Calculated properties

Q: What does transition-state theory on r2SCAN+rVV10 (no better than guessing on published processes) give for the initial uptake of tetrakis(dimethylamido)molybdenum with no inhibitor on bare W(110) against amorphous Si3N4 having 4.3 NH2 and 4.3 NH sites per nm² (P_prec = 10 Pa) (remark: this method missed its lab check on sticking probabilities; first steps on ideal surfaces, not a film's selectivity; one patch of a glass that a learned potential made; the reference surface relaxed to a lower form; the slab has a lower form; this approach missed its lab check on selectivity; uptake on W(110) may be too high)?
A: The log10 of the uptake rate on W(110) over that on Si3N4 (150 °C) is 5.5, the log10 of the uptake rate on W(110) over that on Si3N4 (250 °C) is 5.7 and the log10 of the uptake rate on W(110) over that on Si3N4 (350 °C) is 5.9.